First-principles data

Calculations on CoFeCeGe2 (space group I-4m2, no. 119) with DFT (r2SCAN) yield an atomic volume of 17.3 Å^3/atom.